DFT results

amorphous Ga-Zn-O with Ga:Zn = 5:1, O atom (neighbours Ga at 1.83 Å (which has 4 O), Ga at 1.91 Å (4 O), Zn at 2.00 Å (5 O); 2.59 Å from the defect) at an O vacancy (charge 0; the missing O was bonded to 3 Ga; nearest metals Ga at 1.5 Å, Ga at 1.8 Å, Ga at 2.4 Å, Zn at 3.2 Å and Ga at 3.5 Å)
functional: r²SCAN with half a core hole
remark: such values missed their lab check; a learned potential made the glass
O K-edge XANES onset shift (same atom, with defect minus without): -0.10 eV
shift of the intensity-weighted mean energy of the O K-edge absorption vs. the same atom with the defect absent: -0.39 eV

amorphous In-Ga oxide (In:Ga = 1:2), O atom (of a hydroxyl; neighbours Ga at 1.86 Å (which has 4 O), Ga at 1.88 Å (5 O); H at 0.994 Å; 0.99 Å from the defect) at interstitial H (charge +1; as a hydroxyl; nearest metals Ga at 2.5 Å, Ga at 2.6 Å, Ga at 2.8 Å, Ga at 2.9 Å and In at 3.1 Å)
functional: LAK with a full core hole on r²SCAN geometries
remark: such values missed their lab check; a learned potential made the glass; includes a lasting rearrangement of the glass
O K-edge XANES onset shift (same atom, with defect minus without): 1.78 eV
shift of the intensity-weighted mean energy of the O K-edge absorption vs. the same atom with the defect absent: 1.42 eV

amorphous oxide with a metal composition of In:Ga:Zn = 1:4:1, O atom (neighbours Ga at 1.83 Å (which has 4 O), Ga at 1.92 Å (5 O), In at 2.12 Å (6 O); 3.65 Å from the defect) at an O vacancy (charge 0; the missing O was bonded to 1 In and 2 Ga; nearest metals In at 1.2 Å, Ga at 1.6 Å, Ga at 3.2 Å, Ga at 3.3 Å and Ga at 3.4 Å)
functional: LAK with a full core hole on r²SCAN geometries
remark: such values missed their lab check; a learned potential made the glass; includes a lasting rearrangement of the glass
O K-edge XANES onset shift (same atom, with defect minus without): -0.36 eV
shift of the intensity-weighted mean energy of the O K-edge absorption vs. the same atom with the defect absent: 0.09 eV

amorphous InGaZnO4 of low density (5.53 g/cm³), O atom (neighbours Ga at 1.82 Å (which has 4 O), In at 2.04 Å (5 O), In at 2.26 Å (4 O); 3.21 Å from the defect) at an O vacancy (charge 0; the missing O was bonded to 2 In and 1 Ga; nearest metals In at 1.9 Å, In at 2.0 Å, Ga at 2.9 Å, Zn at 3.9 Å and Zn at 4.0 Å)
functional: r²SCAN with a full core hole
remark: such values missed their lab check; a learned potential made the glass
O K-edge XANES onset shift (same atom, with defect minus without): -0.29 eV
shift of the intensity-weighted mean energy of the O K-edge absorption vs. the same atom with the defect absent: -0.03 eV

amorphous Ga-Zn-O with Ga:Zn = 1:5, O atom (of a hydroxyl; neighbours Ga at 1.90 Å (which has 4 O), Zn at 2.08 Å (4 O), Zn at 2.26 Å (5 O); H at 1.012 Å; 1.01 Å from the defect) at interstitial H (charge +1; as a hydroxyl; nearest metals Ga at 2.4 Å, Zn at 2.4 Å, Zn at 2.5 Å, Ga at 2.6 Å and Zn at 2.7 Å)
functional: LAK with a full core hole on r²SCAN geometries
remark: such values missed their lab check; a learned potential made the glass
O K-edge XANES onset shift (same atom, with defect minus without): 1.93 eV
shift of the intensity-weighted mean energy of the O K-edge absorption vs. the same atom with the defect absent: 1.10 eV

amorphous Ga-Zn-O with Ga:Zn = 2:1, O atom (neighbours Zn at 1.95 Å (which has 4 O), Ga at 2.02 Å (4 O), Zn at 2.05 Å (4 O), Zn at 2.12 Å (4 O); 3.97 Å from the defect) at an O vacancy (charge +2; the missing O was bonded to 3 Ga; nearest metals Ga at 2.5 Å, Ga at 3.3 Å, Zn at 3.3 Å, Zn at 3.4 Å and Ga at 3.5 Å)
functional: LAK with a full core hole on r²SCAN geometries
remark: such values missed their lab check; a learned potential made the glass; includes a lasting rearrangement of the glass
O K-edge XANES onset shift (same atom, with defect minus without): -0.26 eV
shift of the intensity-weighted mean energy of the O K-edge absorption vs. the same atom with the defect absent: -0.30 eV

amorphous In-Ga-O with In:Ga = 1:5, O atom (neighbours Ga at 1.86 Å (which has 5 O), Ga at 1.87 Å (4 O), Ga at 1.90 Å (5 O); 3.82 Å from the defect) at an O vacancy (charge 0; the missing O was bonded to 3 Ga; nearest metals Ga at 1.5 Å, Ga at 1.8 Å, Ga at 2.1 Å, Ga at 3.2 Å and Ga at 3.5 Å)
functional: r²SCAN with half a core hole
remark: such values missed their lab check; a learned potential made the glass
O K-edge XANES onset shift (same atom, with defect minus without): 0.39 eV
shift of the intensity-weighted mean energy of the O K-edge absorption vs. the same atom with the defect absent: -0.08 eV

amorphous In-Zn-O with In:Zn = 1:5, O atom (of a hydroxyl; neighbours Zn at 2.03 Å (which has 4 O), In at 2.24 Å (6 O), In at 2.26 Å (5 O); H at 1.011 Å; 1.01 Å from the defect) at interstitial H (charge +1; as a hydroxyl; nearest metals Zn at 2.3 Å, Zn at 2.4 Å, In at 2.5 Å, In at 2.7 Å and Zn at 2.9 Å)
functional: r²SCAN with half a core hole
remark: such values missed their lab check; a learned potential made the glass
O K-edge XANES onset shift (same atom, with defect minus without): 1.66 eV
shift of the intensity-weighted mean energy of the O K-edge absorption vs. the same atom with the defect absent: 1.73 eV